[r2SCAN meta-GGA] Cd3Mg2S6Zn (No. 10), ε = -3% along [001], all other strain components zero: energy relative to the unstrained cell = 6.253 meV/atom, uniaxial stress, positive in tension = -2.981 GPa